compound, space group, method, lowest zone-centre optic mode frequency (negative when imaginary) [cm-1]
Zr2PtS3Se3, P3m1, SevenNet-l3i5+D3(BJ) (machine-learned potential), 29.15